First-principles data

[r2SCAN] Y4RuCu3, (110) slab, ca. 7 Å thick, outermost copper exchanged for manganese: work function = 3.85 eV
[LDA] MgCu4In [F-43m], Al substituting for In, 1 in 4: density of states within about 0.4 eV of the Fermi level = 0.387 states/eV per atom
[MACE-MPA-0 (machine-learned potential)] LaZn5Ga2 [Immm], (010) surface, 14.1 Å film: surface energy = 0.89 J/m2
[PET-OMat-S (machine-learned potential)] Zr3Te2Se [Cmcm, No. 63]: volume = 22.9 Å³/atom
[r2SCAN] BaSnPbTe3 [C2/m, No. 12]: volume = 37.1 Å³/atom
[HISS] CrTaC2 [P4/mmm], (110) surface, 6.5 Å film: computed band gap = 0.00 eV
[DD-r²SCANH+SOC] RaSrCdSb2 [Cmc2_1, No. 36], arsenic-for-antimony substitution (As_{Sb}) (8-fold site), 1-in-12 replacement: computed widest gap near the Fermi level = 1.033 eV, computed gap between filled and empty levels = 1.033 eV
[r2SCAN] YZr4N4 [I4/m, No. 87], (001) facet, 4.5 Å thin film: surface energy = 1.53 J/m2
[WC] tetragonal PbTiO3, arsenic-for-titanium substitution (As_{Ti}), 1-in-8 replacement: net spin moment of the cell = 1 μB, largest spin moment on one atom = 0.265 μB
[HSE06] Ba2HgO2Br2 [C2/m, No. 12], tellurium-for-bromine substitution (Te_{Br}), 1-in-8 replacement: computed widest gap near the Fermi level = 2.251 eV, computed gap between filled and empty levels = 1.178 eV, net spin moment of the cell = 1 μB, largest spin moment on one atom = 0.585 μB
[LDA] Ru2CoCuAl4, (110) film, about 8 Å thick, with Ir for the outermost Al: net magnetic moment = 0.10 μB/atom
[HSE06] RbSnCl2I [P2_1/m, No. 11]: computed band gap = 2.66 eV